Computed values

Task: estimate the r²SCAN result for intermetallic Sc6ZnSn2 (No. 189).
Answer: magnetic moment 0.5 μB/atom

Task: estimate the r²SCAN+rVV10 result for the lanthanum nickel selenide La2NiSe (No. 63).
Answer: field gradient Vzz (Ni) 4.57 ×10²¹ V/m², field gradient's asymmetry (Ni) 0.32, quadrupole coupling size (Ni) 17.9 MHz, highest NQR line (Ni) 9.11 MHz, field gradient Vzz (Se) -1.39 ×10²¹ V/m² and field gradient's asymmetry (Se) 0.87

Q: What does r²SCAN+rVV10 give for the sodium thallium rhenium chloride NaTlReCl6 (No. 163)?
A: The mean Bader charge (Na) is 0.88 e, the mean Bader charge (Tl) is 0.80 e, the mean Bader charge (Re) is 1.84 e and the mean Bader charge (Cl) is -0.59 e.

Q: What does r²SCAN give for the strontium tantalum oxide Sr2Ta2O7 (No. 12)?
A: The electron effective mass is 2.60 m_e.

Task: estimate the r²SCAN result for intermetallic SrIrIn3Ga (No. 51).
Answer: electrons per atom (filled shells, Ir 5d) 8.1, band centre from the Fermi level (filled shells, Ir 5d) -2.81 eV, electrons per atom (filled shells, In 5s) 1.1, band centre from the Fermi level (filled shells, In 5s) -5.78 eV, electrons per atom (filled shells, In 5p) 2.2 and band centre from the Fermi level (filled shells, In 5p) -3.09 eV

Q: What does r²SCAN with spin–orbit coupling give for LaHgO2Br (No. 11)?
A: The valence spin splitting is 0.00 meV, the valence spin splitting coefficient α is 0.00 eV Å, the conduction spin splitting is 0.00 meV and the conduction spin splitting coefficient α is 0.00 eV Å.

Task: estimate the r²SCAN result for V6CrGa (Pm-3).
Answer: bulk modulus 171 GPa

Task: estimate the r²SCAN result for Ba3Al5 (P63/mmc).
Answer: elastic constant (C11) 68.7 GPa, elastic constant (C12) 8.7 GPa, elastic constant (C13) 29.2 GPa, elastic constant (C33) 52.7 GPa and elastic constant (C44) 20.6 GPa

Task: estimate the r²SCAN+rVV10 result for NiIr3Sb12 (R-3).
Answer: states at the Fermi level per eV per atom of its element (Ni 3d) 0.77, states at the Fermi level per eV per atom of its element (Ir 5d) 0.25, states at the Fermi level per eV per atom of its element (Sb 5s) 0.057 and states at the Fermi level per eV per atom of its element (Sb 5p) 0.17

Q: What does r²SCAN give for intermetallic Ni3Rh7 (No. 12)?
A: The formation energy is 0.0 eV/atom.

Task: estimate the r²SCAN+U result for the iron tin fluoride FeSnF6 (No. 2).
Answer: energy above hull 0.0 meV/atom, density 4.36 g/cm³ and formation energy with spin-orbit coupling -2.673 eV/atom

Q: What does GW (G0W0 from r²SCAN) give for Na4TeO5 (No. 2)?
A: The theoretical least direct gap is 5.41 eV, the quasiparticle weight at valence top is 0.77, the quasiparticle weight at conduction bottom is 0.84, the theoretical band gap with spin-orbit coupling is 5.27 eV and the theoretical least direct gap with spin-orbit coupling is 5.42 eV.

Q: What does r²SCAN+U give for the lithium silver copper fluoride Li4AgCu3F12 (No. 204)?
A: The nearest neighbours (Cu–F) is 1.87 Å, the nearest neighbours (Li–F) is 1.98 Å and the nearest neighbours (Ag–F) is 2.64 Å.

Q: What does r²SCAN give for Na3PuO4(O2) (No. 14)?
A: The electron effective mass is 17.00 m_e.

Task: estimate the r²SCAN result for the lead rhodium plutonium oxide PbRhPuO6 (No. 163).
Answer: sizes of spin moments (with spin-orbit coupling, Pu) 1.23 μB

Task: estimate the r²SCAN result for Hf2V3Ge (P63/mmc).
Answer: formation energy -0.3 eV/atom

Q: What does r²SCAN give for intermetallic YCoGa2 (No. 65)?
A: The resistivity times mean free path along worst axis is 58.7 ×10⁻¹⁶ Ω m².

Q: What does r²SCAN give for A15 V3Ga?
A: The formation energy is -0.2 eV/atom.

Task: estimate the r²SCAN result for intermetallic La3CoAl3Sn2 (No. 189).
Answer: volume 25 Å³/atom

Q: What does r²SCAN+U+rVV10 give for the thallium vanadium iodide TlVI3 (No. 15)?
A: The field gradient Vzz (Tl) is 7.93 ×10²¹ V/m², the field gradient's asymmetry (Tl) is 0.27, the field gradient Vzz (V) is -1.23 ×10²¹ V/m², the field gradient's asymmetry (V) is 0.55, the quadrupole coupling size (V) is 1.55 MHz and the highest NQR line (V) is 0.322 MHz.

Q: What does r²SCAN give for ZnSbF7 (No. 74)?
A: The mean Bader basin volume (Zn) is 8.8 Å³, the mean Bader basin volume (Sb) is 8.2 Å³ and the mean Bader basin volume (F) is 15.7 Å³.

Q: What does r²SCAN give for intermetallic Ti2NbGa4 (No. 139)?
A: The plasma frequency is 3.00 eV, the rms Fermi velocity is 3.33 ×10⁵ m/s, the resistivity times mean free path is 20.1 ×10⁻¹⁶ Ω m², the lowest plasma frequency is 2.52 eV, the highest plasma frequency is 3.77 eV and the resistivity times mean free path along best axis is 12.8 ×10⁻¹⁶ Ω m².

Q: What does r²SCAN+U+rVV10 shifted to the HSE06 gap give for RbLiMnI4 (I-4)?
A: The refractive index at long wavelengths is 1.83, the electronic permittivity is 3.35, the refractive index at 589 nm is 1.88, the birefringence at long wavelengths is 0.093, the birefringence at 589 nm is 0.105 and the Abbe number is 23.

Task: estimate the r²SCAN result for intermetallic ScAuSn (No. 186).
Answer: reflectance (450 nm) 52 %, reflectance (550 nm) 56 %, reflectance (633 nm) 51 % and reflectance (650 nm) 51 %